r2SCAN+rVV10 predicts that the (101̄) surface plane of monoclinic C₇H₃NO₄Pb [P2₁/c] (top layer H (out of OH₂), then O (out of CO), CH, C, O, half a plane of Pb₂C₄, O, C (out of CO), C, OH (out of OH₂) and N) has a specific surface energy of 0.29 J m-2.
r²SCAN gives the (101̄1) surface plane of rhombohedral CuSi₆₄ [R3̄m] (top layer 8 Si, then 8 Si, 8 Si, 8 Si and Cu) a specific surface energy of 1.43 J m-2.
r²SCAN gives the (001) surface plane of chalcopyrite magnesium silicon phosphide (top layer half a plane of P, then MgSi) a specific surface energy of 1.21 J m-2.
r2SCAN+rVV10 gives the (101̄4) surface plane of rhombohedral TmTlTe₂ [R3̄m] (top layer Te, then TlTm) a specific surface energy of 0.43 J m-2.
r2SCAN+U+rVV10 gives the (1̄11) surface plane of triclinic TiCrIn₂F₈ [P1̄] (top layer F, then F and F) a specific surface energy of 0.52 J m-2.
r2SCAN+rVV10 predicts that the (001) surface plane of monoclinic C₆H₆Cl₂FeN₂S₂ [C2/c] (top layer S, then H) has a specific surface energy of 0.15 J m-2.
r2SCAN+rVV10 gives the (010) surface plane of orthorhombic MgCa₂Sb₂ [Cmc2₁] (top layer Ca, then Sb) a specific surface energy of 0.81 J m-2.
r²SCAN predicts that the (111) surface of B2 RuAl [Pm-3m] (ending in half a plane of Ru over Al) has a specific surface energy of 2.88 J m-2.
r2SCAN+U gives the (101̄1) surface plane of trigonal NiMnSe₂O₈ [P3̄m1] (top layer half a plane of Ni, then 2 O) a specific surface energy of 0.27 J m-2.
r²SCAN gives the (01-11) surface of Rb3Er(PO4)2 [P-3m1] (ending in half a plane of Rb over O) a specific surface energy of 0.55 J m-2.
r2SCAN+rVV10 predicts that the (101) surface plane of orthorhombic SrLiSb [Pnma] (top layer Sb, then 2 Sr) has a specific surface energy of 0.78 J m-2.
r²SCAN predicts that the (001) surface of Gd2GeO5 [Pnma] (ending in O over Gd) has a specific surface energy of 1.49 J m-2.
r²SCAN predicts that the (10-10) surface of La2Zn6Ge3 [P-62m] (ending in Ge over La) has a specific surface energy of 1.11 J m-2.
r²SCAN gives the (101̄0) surface plane of trigonal V₂MgAg₂BaO₈ [P3̄] (top layer O (out of AgVO₂), then AgVO (out of AgVO₂) and O) a specific surface energy of 0.77 J m-2.
r2SCAN+rVV10 gives the (201) surface of β-PbO [Pbcm] (ending in Pb over half a plane of O and Pb) a specific surface energy of 0.40 J m-2.
r²SCAN gives the (001) surface plane of orthorhombic Ga₆Cr₂Zr₃ [Pmmn] (top layer 2 Ga, then 2 Zr, 2 Ga and Zr) a specific surface energy of 1.73 J m-2.
r²SCAN predicts that the (001) surface plane of orthorhombic WVTa [Imma] (top layer half a plane of V, then Ta) has a specific surface energy of 3.27 J m-2.
r2SCAN+U predicts that the (100) surface of Na2UO2(BO3) [Cmcm] (ending in Na (out of NaO) over O (out of NaO) and UO3B) has a specific surface energy of 0.65 J m-2.
r2SCAN+rVV10 predicts that the (012) surface of C7H6NNaO3S2 [P212121] (ending in H over H, H and NaHOS) has a specific surface energy of 0.23 J m-2.
r²SCAN predicts that the (111) surface plane of NaCl-type scandium monoselenide (top layer half a plane of Se, then Sc) has a specific surface energy of 1.02 J m-2.
r²SCAN gives the (100) surface plane of stephanite (Ag₅SbS₄) (top layer S, then 2 Ag) a specific surface energy of 0.25 J m-2.
r²SCAN predicts that the (001) surface plane of orthorhombic Cu₂CaO₄ [Pmna] (top layer half a plane of O, then Cu) has a specific surface energy of 0.86 J m-2.
r²SCAN predicts that the (102) surface plane of tetragonal MnTbSi [P4/nmm] (top layer Si, then Tb and Mn) has a specific surface energy of 1.69 J m-2.
r²SCAN gives the (121) surface of MgAlBO4 [Pnma] (ending in O (out of Mg2BO3) over half a plane of O, 3 O, Mg2BO2 (out of Mg2BO3) and Al4B2O2) a specific surface energy of 1.64 J m-2.
r2SCAN+rVV10 gives the (101̄1) surface plane of trigonal In₂Bi₂Te₅ [P3̄m1] (top layer Te, then Te, Bi, In and Te) a specific surface energy of 0.51 J m-2.
r²SCAN gives the (100) surface plane of half-Heusler RhMnSb (top layer half a plane of Rh, then MnSb) a specific surface energy of 1.39 J m-2.
r²SCAN gives the (0001) surface plane of trigonal Ga₂BaH₂ [P3̄m1] (top layer half a plane of Ba, then H) a specific surface energy of 0.78 J m-2.
r²SCAN gives the (112̄0) surface plane of trigonal WAl₂O₆ [P3̄1m] (top layer 3 O, then Al₂W) a specific surface energy of 1.47 J m-2.
r²SCAN predicts that the (0001) surface plane of trigonal Zn₂Cu₂Ca₃P₄ [P3̄m1] (top layer Zn, then P) has a specific surface energy of 0.58 J m-2.
r²SCAN gives the (001) surface plane of orthorhombic Nd₂Li₂Ge₃ [Cmcm] (top layer LiGe, then Nd₂Ge) a specific surface energy of 0.94 J m-2.
r2SCAN+rVV10 gives the (001) surface plane of tetragonal lanthanum oxyiodide (LaOI) [P4/nmm] (top layer I, then La) a specific surface energy of 0.14 J m-2.
r2SCAN+U gives the (011) surface plane of triclinic MgFeC₂O₆ [P1̄] (top layer 2 O, then MgFeC₂O₂) a specific surface energy of 0.57 J m-2.